CoYLa (#11) by DFT-r2SCAN -> Re εr at 633 nm wavelength -0.13, imaginary part of the dielectric constant at a wavelength of 633 nm 18